Al₃As₈Ga₃In₂ (space group P3m1) (P3m1 order with 0% unlike pairs) was studied in r2SCAN meta-GGA, where its volume equals 24.2 Å³ per atom.